Simulation summary

Within r²SCAN+rVV10, a single Nb adatom on W(100) (remark: the slab's magnetism may be an artefact) is found to have a distance to the nearest W atom (at its lowest site) of 2.61 Å, a height above the clean surface's outermost atom (at its lowest site) of 1.50 Å, a Bader charge (at its lowest site) of 0.19 e and a magnitude of its Hirshfeld spin moment (at its lowest site) of 0.01 μB.